Relaxed structures from a DFT study of O on C's site at the Si core of the basal 90° Shockley partial in SiC (P63mc)

They can include metastable forms and reference structures, such as a clean host or a free molecule. Learned potentials proposed many of the starting structures, and made any amorphous part.

The defect in the dipole's cell (C447OSi448, charge +2), relaxed in r2SCAN:
896
Lattice="19.5304 -20.1947 -1.4829 17.7455 20.1947 1.5496 0 0 12.3107" pbc="T T T"
C 7.011 -2.974 -0.087
Si 5.332 -2.25 -0.104
C 19.087 -17.971 -0.028
Si 20.893 -17.346 -0.031
C 20.974 -15.453 -0.008
C 15.672 -15.426 -0.007
Si 17.455 -14.8 -0.004
Si 22.77 -14.831 -0.003
C 17.492 -12.908 0.015
C 22.809 -12.925 0.023
Si 15.732 -12.274 0.016
Si 21.038 -12.289 0.021
Si 26.386 -12.327 0.046
C 10.428 -10.41 0.023
C 15.734 -10.396 0.033
C 21.051 -10.393 0.038
Si 13.963 -9.775 0.033
Si 19.273 -9.76 0.04
Si 24.618 -9.762 0.048
C 8.65 -7.943 0.002
C 13.944 -7.898 0.049
Si 10.423 -7.349 0.035
C 31.812 -5.324 0.036
Si 6.936 -4.846 -0.036
Si 28.231 -4.682 0.04
C 28.256 -2.768 0.009
C 33.718 -2.81 0.005
Si 31.947 -2.169 -0.004
C 26.398 -10.409 0.052
C 19.255 -7.861 0.057
C 24.618 -7.844 0.063
C 29.977 -7.847 0.054
Si 15.7 -7.255 0.058
Si 21.026 -7.232 0.063
Si 26.404 -7.212 0.068
C 10.416 -5.503 0.059
C 15.652 -5.372 0.081
C 20.98 -5.335 0.082
C 26.4 -5.287 0.089
Si 12.143 -4.815 0.081
Si 17.399 -4.725 0.084
Si 22.749 -4.698 0.091
C 12.089 -2.931 0.127
C 17.289 -2.832 0.105
C 22.646 -2.792 0.116
Si 15.489 -2.217 0.117
Si 20.81 -2.183 0.108
C 15.266 -0.332 0.144
C 20.608 -0.294 0.121
Si 18.781 0.331 0.118
Si 10.324 -2.405 0.153
Si 26.408 -2.344 0.212
Si 13.433 0.279 0.192
C 9.9 -0.572 0.449
O 26.706 -0.828 0.841
C 8.311 -0.556 1.098
C 4.434 -2.871 1.447
Si 7.892 -2.388 1.439
C 2.923 -0.316 1.415
C 29.394 -0.196 1.389
Si 4.755 0.293 1.366
C 4.932 2.183 1.43
Si 6.775 2.764 1.437
Si 18.236 -17.331 1.514
C 23.65 -15.474 1.532
C 18.317 -15.442 1.532
Si 14.826 -14.774 1.536
Si 20.104 -14.812 1.534
Si 7.768 -7.341 1.534
C 7.781 -5.488 1.518
Si 2.71 -2.211 1.452
Si 34.661 -2.189 1.535
Si 29.186 -2.121 1.534
C 34.855 -0.293 1.503
Si 36.672 0.334 1.509
Si 31.374 0.408 1.474
C 31.548 2.281 1.517
Si 33.347 2.887 1.525
Si 28.154 2.989 1.508
C 6.816 4.672 1.493
C 28.157 4.836 1.546
Si 29.934 5.445 1.542
Si 10.432 10.418 1.544
Si 15.775 10.407 1.55
C 15.799 12.31 1.532
C 21.099 12.292 1.532
Si 17.584 12.935 1.528
Si 22.871 12.896 1.532
Si 12.243 12.96 1.533
C 17.642 14.828 1.508
C 22.908 14.77 1.509
Si 14.097 15.48 1.51
Si 19.434 15.456 1.501
C 19.548 17.353 1.472
Si 17.805 17.996 1.476
C 25.484 -12.953 1.577
C 14.848 -12.896 1.553
C 20.145 -12.914 1.556
Si 13.086 -12.268 1.553
Si 18.38 -12.281 1.557
Si 23.709 -12.303 1.568
C 13.086 -10.405 1.566
C 18.388 -10.393 1.575
C 23.723 -10.397 1.584
Si 11.314 -9.798 1.564
Si 16.614 -9.762 1.576
Si 21.94 -9.763 1.583
Si 27.292 -9.769 1.596
C 11.305 -7.94 1.574
C 16.592 -7.873 1.594
C 21.927 -7.859 1.599
C 27.3 -7.841 1.606
Si 13.057 -7.293 1.59
Si 18.356 -7.241 1.599
Si 23.704 -7.233 1.605
Si 29.09 -7.214 1.6
C 13.024 -5.421 1.616
C 18.304 -5.352 1.619
C 23.666 -5.336 1.622
C 29.11 -5.29 1.596
Si 9.545 -4.912 1.599
Si 14.758 -4.749 1.624
Si 20.062 -4.712 1.623
Si 30.928 -4.682 1.576
C 19.951 -2.816 1.641
C 30.987 -2.759 1.554
Si 18.136 -2.2 1.644
Si 23.552 -2.174 1.635
C 23.399 -0.255 1.634
Si 21.47 0.364 1.636
C 10.511 2.083 1.645
C 15.944 2.203 1.641
C 21.258 2.244 1.625
C 26.407 2.306 1.562
Si 12.305 2.766 1.642
Si 17.701 2.843 1.627
Si 22.966 2.932 1.623
C 12.237 4.668 1.6
C 17.616 4.73 1.601
C 22.914 4.797 1.603
Si 8.624 5.279 1.559
Si 14.02 5.329 1.597
Si 19.374 5.376 1.595
Si 24.655 5.459 1.588
C 8.634 7.21 1.554
C 13.993 7.236 1.574
C 19.339 7.266 1.575
C 24.641 7.318 1.574
C 29.944 7.312 1.562
Si 12.204 7.855 1.567
Si 17.555 7.885 1.572
Si 22.864 7.913 1.573
Si 28.177 7.933 1.563
C 12.209 9.768 1.551
C 17.55 9.775 1.554
C 22.856 9.779 1.557
Si 21.086 10.408 1.551
Si 26.397 10.392 1.562
Si 25.446 -4.718 1.652
C 9.56 -3.083 1.663
C 14.659 -2.857 1.654
C 25.38 -2.835 1.694
Si 12.873 -2.258 1.676
C 17.939 -0.314 1.655
Si 16.115 0.311 1.673
Si 26.297 0.481 1.679
C 12.584 -0.377 1.757
Si 10.708 0.186 1.888
Si 7.491 0.207 2.746
C 5.616 -0.358 2.876
C 19.09 -17.97 3.05
Si 20.894 -17.345 3.047
Si 6.935 -4.846 3.042
C 7.011 -2.974 2.99
Si 5.332 -2.25 2.973
C 32.205 -0.265 3.007
Si 2.066 0.322 2.963
Si 34.027 0.35 3.038
Si 29.032 0.567 2.987
C 7.682 2.104 2.966
C 2.23 2.213 2.985
Si 4.05 2.824 2.978
Si 5.926 5.326 3.034
C 20.288 14.813 3.045
Si 22.07 15.428 3.039
Si 16.777 15.466 3.044
C 16.885 17.365 3.02
C 20.975 -15.452 3.069
C 15.679 -15.423 3.071
Si 17.458 -14.798 3.074
Si 22.771 -14.83 3.075
C 17.494 -12.907 3.093
C 22.81 -12.925 3.101
Si 15.733 -12.272 3.095
Si 21.038 -12.289 3.1
Si 26.386 -12.327 3.124
C 10.428 -10.41 3.099
C 15.735 -10.395 3.11
C 21.051 -10.393 3.118
C 26.398 -10.409 3.132
Si 13.963 -9.774 3.11
Si 19.273 -9.759 3.118
Si 24.618 -9.762 3.128
C 8.65 -7.943 3.079
C 13.944 -7.898 3.126
C 19.255 -7.861 3.136
C 24.617 -7.844 3.142
C 29.979 -7.848 3.139
Si 10.423 -7.349 3.112
Si 15.7 -7.256 3.135
Si 21.027 -7.232 3.141
C 10.416 -5.503 3.136
C 31.816 -5.326 3.114
Si 28.193 -4.633 3.128
C 33.729 -2.812 3.082
C 28.193 -2.661 3.106
Si 31.965 -2.165 3.075
C 34.186 2.239 3.06
C 28.964 2.372 3.07
Si 9.544 2.688 3.136
Si 30.766 2.955 3.07
C 9.526 4.621 3.116
C 14.936 4.709 3.141
C 20.276 4.746 3.137
C 25.551 4.818 3.111
C 30.792 4.812 3.083
Si 11.319 5.29 3.129
Si 16.707 5.356 3.135
Si 22.021 5.407 3.136
Si 27.298 5.472 3.092
C 11.31 7.212 3.108
C 16.671 7.254 3.114
C 21.992 7.285 3.115
C 27.293 7.327 3.098
Si 9.53 7.852 3.094
Si 14.883 7.87 3.11
Si 20.214 7.897 3.111
Si 25.519 7.929 3.107
C 9.538 9.774 3.085
C 14.882 9.77 3.092
C 20.206 9.777 3.093
C 25.512 9.783 3.102
Si 13.105 10.407 3.087
Si 18.436 10.41 3.089
Si 23.737 10.399 3.094
C 13.127 12.322 3.073
C 18.457 12.304 3.069
C 23.74 12.268 3.076
Si 14.92 12.941 3.068
Si 20.233 12.925 3.067
C 14.973 14.841 3.051
Si 26.404 -7.212 3.152
C 15.652 -5.372 3.158
C 20.98 -5.334 3.158
C 26.396 -5.293 3.173
Si 12.143 -4.815 3.159
Si 17.399 -4.726 3.161
Si 22.75 -4.696 3.161
C 12.088 -2.931 3.205
C 17.289 -2.833 3.181
C 22.657 -2.784 3.172
Si 10.323 -2.405 3.231
Si 15.489 -2.218 3.194
Si 20.819 -2.186 3.173
Si 26.296 -2.133 3.21
C 15.266 -0.333 3.219
C 20.638 -0.297 3.174
Si 18.794 0.33 3.181
Si 24.086 0.42 3.242
C 13.249 2.169 3.193
C 18.614 2.22 3.167
C 23.869 2.281 3.163
Si 15.021 2.818 3.175
Si 20.356 2.863 3.163
Si 25.572 2.964 3.164
C 26.089 -0.207 3.348
Si 13.433 0.279 3.269
C 9.9 -0.572 3.526
C 8.31 -0.556 4.176
Si 4.755 0.293 4.444
C 4.434 -2.871 4.524
Si 7.892 -2.388 4.516
Si 2.709 -2.211 4.53
C 2.922 -0.316 4.493
C 29.645 -0.222 4.482
C 4.931 2.183 4.508
Si 6.774 2.764 4.515
C 19.548 17.353 4.548
C 17.993 19.893 4.529
Si 18.239 -17.331 4.593
C 23.65 -15.474 4.61
C 18.319 -15.441 4.61
Si 14.831 -14.769 4.615
Si 20.105 -14.812 4.613
C 14.853 -12.891 4.631
C 20.146 -12.914 4.634
Si 13.09 -12.263 4.632
Si 18.38 -12.281 4.636
Si 23.709 -12.302 4.646
C 13.087 -10.401 4.645
Si 11.314 -9.798 4.641
Si 7.768 -7.34 4.612
C 7.781 -5.487 4.595
C 31.005 -2.775 4.628
Si 34.667 -2.189 4.615
Si 29.222 -2.102 4.613
C 34.863 -0.292 4.582
Si 36.675 0.334 4.587
Si 31.45 0.389 4.563
C 31.574 2.275 4.598
Si 33.359 2.888 4.605
Si 28.153 3.039 4.644
C 6.816 4.672 4.571
C 28.173 4.874 4.625
Si 8.624 5.279 4.637
Si 29.943 5.462 4.63
C 8.634 7.21 4.632
C 24.644 7.305 4.643
C 29.95 7.324 4.641
Si 12.204 7.855 4.645
Si 17.555 7.884 4.649
Si 22.866 7.909 4.648
Si 28.177 7.932 4.64
C 12.209 9.768 4.629
C 17.55 9.774 4.631
C 22.857 9.777 4.634
Si 10.432 10.418 4.626
Si 15.775 10.406 4.627
Si 21.087 10.407 4.629
Si 26.398 10.393 4.639
C 15.799 12.31 4.609
C 21.1 12.291 4.609
Si 17.584 12.934 4.605
Si 22.871 12.897 4.609
Si 12.245 12.959 4.611
C 17.642 14.827 4.585
C 22.908 14.771 4.587
Si 14.102 15.478 4.589
Si 19.434 15.456 4.579
Si 17.806 17.996 4.553
C 25.484 -12.952 4.655
C 18.388 -10.392 4.653
C 23.724 -10.395 4.663
Si 16.614 -9.761 4.654
Si 21.942 -9.758 4.661
Si 27.293 -9.766 4.676
C 11.305 -7.939 4.651
C 16.592 -7.872 4.672
C 21.932 -7.851 4.677
C 27.301 -7.837 4.687
Si 13.057 -7.293 4.667
Si 18.356 -7.24 4.677
Si 23.711 -7.217 4.682
Si 29.086 -7.198 4.676
C 13.025 -5.421 4.693
C 18.305 -5.351 4.696
C 23.676 -5.309 4.699
C 29.101 -5.26 4.669
Si 9.545 -4.912 4.676
Si 14.758 -4.749 4.702
Si 20.063 -4.711 4.699
Si 25.458 -4.661 4.712
Si 30.933 -4.682 4.654
C 9.56 -3.083 4.741
C 14.66 -2.857 4.731
C 19.957 -2.814 4.712
C 25.384 -2.745 4.743
Si 18.14 -2.2 4.717
Si 23.52 -2.166 4.724
C 17.946 -0.313 4.723
C 23.288 -0.276 4.748
Si 16.118 0.311 4.745
Si 21.447 0.351 4.724
C 10.511 2.083 4.723
C 15.944 2.203 4.716
C 21.257 2.237 4.701
C 26.427 2.396 4.712
Si 12.305 2.766 4.72
Si 17.701 2.841 4.703
Si 22.981 2.898 4.709
C 12.237 4.668 4.677
C 17.615 4.729 4.677
C 22.92 4.774 4.671
Si 14.019 5.329 4.674
Si 19.373 5.375 4.671
Si 24.661 5.439 4.659
C 13.992 7.236 4.652
C 19.337 7.265 4.651
Si 12.873 -2.259 4.753
C 12.584 -0.377 4.834
Si 10.708 0.186 4.966
Si 26.666 0.571 5.002
Si 7.491 0.207 5.824
C 5.615 -0.358 5.954
Si 2.065 0.322 6.042
Si 28.842 0.559 5.966
C 7.682 2.104 6.044
C 19.09 -17.97 6.13
Si 20.893 -17.346 6.126
C 20.975 -15.452 6.148
C 15.681 -15.424 6.149
Si 6.935 -4.845 6.12
C 7.011 -2.974 6.068
Si 5.331 -2.25 6.051
C 32.239 -0.271 6.101
Si 34.039 0.349 6.125
C 2.23 2.213 6.064
C 34.194 2.239 6.14
C 29.01 2.404 6.144
Si 4.049 2.824 6.056
Si 30.767 2.956 6.149
Si 5.926 5.326 6.112
C 18.457 12.304 6.147
Si 14.922 12.94 6.146
Si 20.233 12.926 6.144
C 14.976 14.839 6.129
C 20.288 14.813 6.122
Si 22.07 15.428 6.117
Si 16.779 15.465 6.122
C 16.889 17.364 6.098
Si 17.458 -14.799 6.152
Si 22.771 -14.83 6.153
C 17.495 -12.907 6.171
C 22.809 -12.924 6.179
Si 15.735 -12.271 6.173
Si 21.038 -12.288 6.178
Si 26.386 -12.325 6.202
C 10.428 -10.406 6.176
C 15.735 -10.394 6.189
C 21.051 -10.391 6.196
C 26.397 -10.406 6.21
Si 13.964 -9.772 6.188
Si 19.273 -9.759 6.196
Si 24.619 -9.756 6.205
C 8.649 -7.943 6.156
C 13.945 -7.896 6.205
C 19.255 -7.861 6.213
C 24.618 -7.834 6.22
C 29.977 -7.84 6.213
Si 10.422 -7.349 6.19
Si 15.701 -7.255 6.213
Si 21.027 -7.23 6.218
Si 26.402 -7.192 6.226
C 10.416 -5.503 6.214
C 15.653 -5.371 6.236
C 20.979 -5.334 6.236
C 26.39 -5.262 6.244
C 31.816 -5.327 6.193
Si 12.143 -4.815 6.236
Si 17.401 -4.724 6.239
Si 22.748 -4.693 6.243
Si 28.185 -4.599 6.203
C 33.735 -2.817 6.16
C 28.178 -2.61 6.176
Si 31.973 -2.165 6.156
C 18.609 2.219 6.243
C 23.862 2.271 6.247
Si 9.544 2.688 6.214
Si 20.352 2.862 6.237
Si 25.554 2.993 6.243
C 9.526 4.621 6.194
C 14.936 4.709 6.218
C 20.274 4.746 6.211
C 25.539 4.846 6.202
C 30.807 4.822 6.16
Si 11.319 5.29 6.207
Si 16.706 5.356 6.212
Si 22.022 5.4 6.206
Si 27.293 5.483 6.173
C 11.31 7.213 6.186
C 16.671 7.254 6.191
C 21.994 7.28 6.188
C 27.292 7.336 6.177
Si 9.529 7.852 6.172
Si 14.883 7.87 6.188
Si 20.215 7.895 6.186
Si 25.516 7.929 6.181
C 9.537 9.775 6.164
C 14.883 9.77 6.169
C 20.206 9.776 6.17
C 25.51 9.784 6.176
Si 13.106 10.407 6.165
Si 18.436 10.409 6.166
Si 23.737 10.4 6.17
C 13.129 12.322 6.152
C 23.74 12.269 6.153
C 12.089 -2.931 6.283
C 17.293 -2.831 6.257
C 22.645 -2.792 6.26
Si 10.324 -2.405 6.309
Si 15.491 -2.217 6.27
Si 20.81 -2.184 6.255
Si 26.239 -2.082 6.297
C 15.269 -0.332 6.294
C 20.603 -0.298 6.256
Si 13.434 0.279 6.345
Si 18.782 0.329 6.26
Si 24.057 0.382 6.327
C 13.249 2.169 6.27
Si 15.02 2.818 6.251
C 25.844 -0.22 6.448
C 9.9 -0.573 6.604
C 8.311 -0.556 7.253
C 29.618 -0.202 7.513
Si 4.754 0.293 7.522
C 4.433 -2.871 7.603
Si 7.892 -2.388 7.594
Si 2.709 -2.211 7.608
C 2.921 -0.316 7.572
Si 31.405 0.385 7.621
C 4.931 2.183 7.586
Si 6.774 2.764 7.593
C 6.815 4.672 7.649
C 19.549 17.353 7.627
Si 17.806 17.996 7.632
C 17.991 19.893 7.61
Si 18.234 -17.332 7.672
C 23.65 -15.474 7.688
C 18.317 -15.442 7.688
Si 14.826 -14.773 7.689
Si 20.104 -14.812 7.691
C 25.483 -12.952 7.733
C 14.852 -12.893 7.707
C 20.145 -12.913 7.712
Si 13.09 -12.263 7.708
Si 18.38 -12.281 7.714
Si 23.709 -12.301 7.723
C 13.087 -10.401 7.723
C 18.388 -10.392 7.731
C 23.724 -10.392 7.739
Si 11.313 -9.797 7.719
Si 16.614 -9.761 7.732
Si 21.942 -9.756 7.738
C 11.304 -7.939 7.729
C 16.593 -7.872 7.75
Si 7.768 -7.34 7.689
Si 13.057 -7.292 7.746
Si 29.084 -7.191 7.749
C 7.781 -5.487 7.673
C 29.097 -5.25 7.74
Si 30.928 -4.676 7.728
C 30.998 -2.769 7.701
Si 34.667 -2.189 7.694
Si 29.215 -2.067 7.68
C 34.861 -0.293 7.672
Si 36.673 0.334 7.671
C 31.577 2.273 7.674
Si 33.354 2.885 7.682
Si 28.155 3.037 7.694
C 22.913 4.779 7.746
C 28.171 4.879 7.7
Si 8.624 5.279 7.715
Si 19.372 5.376 7.747
Si 24.648 5.463 7.732
Si 29.943 5.462 7.702
C 8.633 7.21 7.71
C 13.992 7.236 7.73
C 19.338 7.266 7.728
C 24.637 7.323 7.721
C 29.95 7.326 7.717
Si 12.204 7.856 7.723
Si 17.555 7.884 7.726
Si 22.862 7.917 7.722
Si 28.178 7.936 7.717
C 12.208 9.77 7.706
C 17.55 9.775 7.709
C 22.854 9.782 7.711
Si 10.431 10.422 7.701
Si 15.776 10.406 7.705
Si 21.085 10.409 7.706
Si 26.397 10.393 7.715
C 15.8 12.309 7.687
C 21.098 12.293 7.687
Si 17.584 12.934 7.683
Si 22.871 12.897 7.687
Si 12.246 12.96 7.689
C 17.643 14.827 7.664
C 22.908 14.771 7.664
Si 14.103 15.477 7.666
Si 19.434 15.456 7.656
Si 27.291 -9.761 7.751
C 21.932 -7.849 7.755
C 27.298 -7.827 7.761
Si 18.357 -7.24 7.755
Si 23.71 -7.213 7.761
C 13.025 -5.42 7.771
C 18.306 -5.35 7.775
C 23.674 -5.306 7.78
Si 9.545 -4.912 7.754
Si 14.759 -4.749 7.779
Si 20.064 -4.71 7.779
Si 25.452 -4.65 7.792
C 9.56 -3.083 7.819
C 14.662 -2.856 7.808
C 19.956 -2.814 7.796
C 25.365 -2.74 7.837
Si 12.874 -2.258 7.831
Si 18.138 -2.198 7.798
Si 23.498 -2.153 7.811
C 17.936 -0.312 7.804
C 23.211 -0.272 7.831
Si 16.114 0.311 7.824
Si 21.413 0.349 7.807
C 10.512 2.083 7.801
C 15.941 2.203 7.794
C 21.241 2.239 7.778
C 26.417 2.407 7.777
Si 12.305 2.766 7.797
Si 17.698 2.842 7.78
Si 22.968 2.899 7.773
C 12.238 4.668 7.755
C 17.614 4.729 7.754
Si 14.02 5.329 7.752
C 12.586 -0.377 7.912
Si 10.709 0.186 8.043
Si 26.607 0.565 8.037
Si 7.492 0.207 8.901
C 5.616 -0.358 9.032
Si 28.793 0.545 8.989
C 7.011 -2.974 9.146
Si 5.332 -2.25 9.129
Si 2.064 0.322 9.122
C 7.683 2.104 9.121
C 2.23 2.213 9.143
Si 4.049 2.824 9.134
C 19.086 -17.971 9.209
Si 20.892 -17.346 9.204
C 20.973 -15.453 9.226
C 15.674 -15.428 9.226
Si 17.454 -14.801 9.229
Si 22.77 -14.83 9.231
C 17.492 -12.909 9.249
Si 15.732 -12.273 9.25
C 8.649 -7.943 9.235
Si 6.936 -4.846 9.197
C 33.728 -2.814 9.236
C 28.171 -2.618 9.249
Si 31.963 -2.163 9.228
C 32.195 -0.268 9.183
Si 34.01 0.349 9.206
C 34.187 2.237 9.22
C 28.99 2.392 9.209
Si 30.753 2.947 9.213
C 30.801 4.817 9.234
Si 5.925 5.326 9.189
Si 27.29 5.49 9.242
Si 9.529 7.853 9.249
C 9.536 9.776 9.239
C 14.883 9.77 9.247
C 20.205 9.778 9.248
Si 13.106 10.407 9.242
Si 18.435 10.41 9.244
Si 23.735 10.401 9.248
C 13.13 12.32 9.228
C 18.456 12.305 9.225
C 23.739 12.27 9.231
Si 14.922 12.94 9.224
Si 20.233 12.926 9.222
C 14.976 14.838 9.207
C 20.287 14.814 9.2
Si 22.069 15.429 9.195
Si 16.779 15.465 9.2
C 16.889 17.364 9.177
C 22.809 -12.925 9.256
Si 21.038 -12.288 9.255
Si 26.386 -12.325 9.278
C 10.428 -10.407 9.255
C 15.734 -10.395 9.267
C 21.051 -10.391 9.273
C 26.397 -10.406 9.285
Si 13.963 -9.774 9.266
Si 19.273 -9.758 9.274
Si 24.619 -9.756 9.282
C 13.944 -7.897 9.283
C 19.256 -7.86 9.291
C 24.618 -7.834 9.297
C 29.979 -7.848 9.282
Si 10.422 -7.349 9.268
Si 15.7 -7.255 9.291
Si 21.028 -7.229 9.296
Si 26.401 -7.193 9.303
C 10.416 -5.503 9.292
C 15.652 -5.371 9.314
C 20.981 -5.332 9.316
C 26.388 -5.26 9.322
C 31.816 -5.328 9.265
Si 12.143 -4.814 9.314
Si 17.4 -4.724 9.317
Si 22.75 -4.688 9.325
Si 28.185 -4.603 9.277
C 17.292 -2.83 9.337
Si 15.49 -2.216 9.349
Si 20.807 -2.179 9.341
C 20.58 -0.295 9.345
Si 18.771 0.329 9.343
C 13.249 2.17 9.348
C 18.602 2.221 9.322
C 23.846 2.286 9.317
Si 9.544 2.688 9.292
Si 15.021 2.818 9.33
Si 20.343 2.866 9.31
Si 25.534 3.024 9.284
C 9.526 4.621 9.272
C 14.937 4.709 9.296
C 20.271 4.75 9.289
C 25.528 4.871 9.268
Si 11.319 5.29 9.285
Si 16.707 5.356 9.29
Si 22.016 5.413 9.276
C 11.31 7.213 9.264
C 16.672 7.254 9.269
C 21.991 7.29 9.263
C 27.291 7.342 9.254
Si 14.884 7.87 9.265
Si 20.213 7.898 9.264
Si 25.515 7.934 9.259
C 25.51 9.787 9.255
C 12.089 -2.931 9.36
C 22.65 -2.785 9.357
Si 10.324 -2.405 9.386
Si 26.242 -2.069 9.381
C 15.268 -0.332 9.375
Si 13.434 0.279 9.424
Si 24.009 0.392 9.37
C 25.795 -0.207 9.522
C 9.901 -0.573 9.682
C 8.311 -0.556 10.331
C 2.923 -0.316 10.649
C 29.507 -0.208 10.606
Si 4.755 0.293 10.599
Si 18.231 -17.333 10.749
C 4.434 -2.871 10.68
Si 7.892 -2.388 10.672
Si 2.71 -2.211 10.686
C 34.844 -0.292 10.75
Si 36.666 0.334 10.749
Si 31.342 0.386 10.697
C 4.932 2.183 10.663
C 31.557 2.268 10.748
Si 6.775 2.764 10.67
Si 28.145 3.045 10.746
C 6.816 4.672 10.726
C 17.642 14.828 10.742
C 22.908 14.771 10.742
Si 14.101 15.478 10.741
Si 19.434 15.456 10.735
C 19.548 17.353 10.705
Si 17.805 17.996 10.711
C 17.99 19.893 10.691
C 23.65 -15.474 10.765
C 18.314 -15.443 10.766
Si 14.822 -14.776 10.766
Si 20.102 -14.813 10.768
C 25.484 -12.952 10.81
C 14.848 -12.896 10.786
C 20.144 -12.915 10.789
Si 13.087 -12.268 10.786
Si 18.379 -12.282 10.79
Si 23.709 -12.302 10.8
C 13.086 -10.405 10.802
C 18.387 -10.393 10.808
C 23.724 -10.395 10.816
Si 11.313 -9.798 10.797
Si 16.614 -9.762 10.809
Si 21.943 -9.757 10.816
Si 27.292 -9.767 10.827
C 11.304 -7.94 10.807
C 16.592 -7.873 10.827
C 21.934 -7.848 10.832
C 27.3 -7.838 10.834
Si 7.768 -7.341 10.767
Si 13.057 -7.292 10.823
Si 18.356 -7.24 10.832
Si 23.713 -7.216 10.839
Si 29.09 -7.211 10.817
C 7.781 -5.488 10.751
C 13.025 -5.42 10.849
C 29.109 -5.288 10.8
Si 9.545 -4.912 10.832
Si 30.929 -4.684 10.8
C 30.993 -2.773 10.772
Si 34.658 -2.189 10.771
Si 29.205 -2.102 10.753
C 26.389 2.475 10.815
Si 22.947 2.939 10.83
Si 33.342 2.881 10.757
C 12.238 4.668 10.833
C 17.615 4.73 10.834
C 22.907 4.804 10.816
C 28.169 4.883 10.773
Si 8.624 5.279 10.792
Si 14.02 5.329 10.83
Si 19.374 5.377 10.826
Si 24.649 5.467 10.809
Si 29.941 5.462 10.773
C 8.633 7.211 10.787
C 13.993 7.236 10.807
C 19.339 7.267 10.807
C 24.639 7.325 10.804
C 29.95 7.325 10.793
Si 12.204 7.855 10.8
Si 17.556 7.885 10.805
Si 22.862 7.916 10.802
Si 28.178 7.935 10.795
C 12.209 9.768 10.783
C 17.55 9.775 10.787
C 22.854 9.781 10.789
Si 10.433 10.418 10.775
Si 15.775 10.407 10.783
Si 21.085 10.409 10.784
Si 26.397 10.393 10.794
C 15.8 12.31 10.766
C 21.099 12.293 10.765
Si 17.584 12.935 10.761
Si 22.871 12.897 10.765
Si 12.246 12.959 10.764
C 18.305 -5.351 10.852
C 23.682 -5.303 10.859
Si 14.758 -4.749 10.857
Si 20.063 -4.71 10.857
Si 25.463 -4.659 10.875
C 9.56 -3.083 10.896
C 14.66 -2.857 10.886
C 19.952 -2.814 10.878
Si 12.873 -2.258 10.909
Si 18.136 -2.198 10.878
Si 23.511 -2.136 10.907
C 17.937 -0.311 10.891
C 23.203 -0.255 10.903
Si 16.114 0.312 10.906
Si 21.406 0.357 10.883
C 10.512 2.083 10.878
C 15.942 2.203 10.874
C 21.236 2.246 10.853
Si 12.305 2.766 10.875
Si 17.699 2.843 10.86
C 25.407 -2.707 10.954
C 12.585 -0.377 10.99
Si 10.708 0.186 11.121
Si 26.386 0.661 11.107
Si 7.492 0.207 11.979
C 5.617 -0.358 12.109
Si 28.675 0.565 12.065
Si 2.065 0.322 12.197
C 7.683 2.104 12.199
C 2.23 2.212 12.219
Si 4.05 2.824 12.211
C 32.154 -0.269 12.257
Si 34 0.351 12.282
Si 24.078 0.548 12.335
C 34.177 2.237 12.296
C 28.973 2.385 12.269
Si 30.741 2.945 12.28
Si 25.532 3.041 12.348
C 9.526 4.621 12.349
C 30.794 4.811 12.311
Si 5.926 5.326 12.267
Si 27.297 5.483 12.322
C 11.31 7.213 12.341
C 16.672 7.254 12.347
C 21.993 7.288 12.346
C 27.295 7.336 12.335
Si 9.53 7.852 12.327
Si 14.884 7.87 12.343
Si 20.214 7.898 12.344
Si 25.518 7.93 12.341
C 9.538 9.775 12.316
C 14.883 9.77 12.325
C 20.205 9.778 12.326
C 25.511 9.785 12.335
Si 13.105 10.407 12.32
Si 18.435 10.41 12.322
Si 23.736 10.4 12.326
C 13.127 12.322 12.306
C 18.456 12.305 12.303
C 23.74 12.269 12.309
Si 14.92 12.941 12.302
Si 20.233 12.926 12.3
C 14.973 14.841 12.285
C 20.287 14.813 12.278
Si 22.07 15.428 12.273
Si 16.777 15.466 12.278
C 16.884 17.366 12.255
C 13.249 2.17 12.427
C 18.61 2.221 12.404
C 23.815 2.381 12.38
Si 9.544 2.688 12.369
Si 15.021 2.818 12.409
Si 20.351 2.868 12.391
C 14.937 4.709 12.375
C 20.275 4.75 12.371
C 25.539 4.873 12.361
Si 11.319 5.29 12.362
Si 16.707 5.357 12.368
Si 22.02 5.411 12.363
C 17.992 19.892 13.764
